{"formula": "C3Hf8N4", "sg": "C2/m", "case": "C-site B (BC) (site 1 of 2), sublattice concentration 1/6", "xc": "PET-MAD-S 1.6 (machine-learned potential)", "substitution energy E_sub [eV]": 1.09}